First-principles data

chalcopyrite MgGeP2, temperature: 300 / Boltzmann equation in the hybrid HSE06 / HSE06-BTE ⟨κl⟩ at 300 K: 24.23 W m-1 K-1 / lattice contribution to the thermal conductivity at 300 K, minimized over direction (Boltzmann equation, HSE06 hybrid functional): 23.17 W m-1 K-1 / HSE06 Boltzmann-transport lattice thermal conductivity anisotropy (highest/lowest direction) at 300 K: 1.14 / HSE06 mean relative line width of the phonon modes at 300 K from the Peierls-Boltzmann equation: 0.67 % / relative coherence contribution to the lattice thermal conductivity at 300 K (BTE, HSE06): 0.88 %
KSi3As3 in Pbam, temperature: 300 / Boltzmann equation in the hybrid HSE06 / HSE06-BTE ⟨κl⟩ at 300 K: 2.14 W m-1 K-1 / lattice contribution to the thermal conductivity at 300 K, minimized over direction (Boltzmann equation, HSE06 hybrid functional): 0.48 W m-1 K-1 / HSE06 Boltzmann-transport lattice thermal conductivity anisotropy (highest/lowest direction) at 300 K: 10.19 / HSE06 mean relative line width of the phonon modes at 300 K from the Peierls-Boltzmann equation: 1.96 % / relative coherence contribution to the lattice thermal conductivity at 300 K (BTE, HSE06): 6.30 %